DFT results

the reaction Mo((CH3)3CN)2(N(CH3)2)2* → Mo(CH3C(CH2)(CH3)N)((CH3)3CN)(N(CH3)2)2* + H* on Mo(110) / RPBE//rev-vdW-DF2 / activation barrier from the adsorbed reactant 0.95 eV / energy of the transition state relative to the gas-phase reactant 0.51 eV
reaction Al(CH3)* → Al* + CH3* on Al/Sc-terminated Al3Sc(111) precovered with 9.5 C per nm², supercell area of 1.16 nm² / optB88-vdW//rev-vdW-DF2 (remark: the same calculation in rev-vdW-DF2 missed its lab check on clean surfaces' barriers; the surface itself rearranges; the layer rearranges into a higher form than its reference, and a lower one may exist; the layer has a lower arrangement that the search missed; the barrier may be far too high, as the path may not begin at the reactant's lowest pose; may include a further rebuilding of the surface; the top lies below the separated reactants or products) / activation barrier from the adsorbed reactant 0.88 eV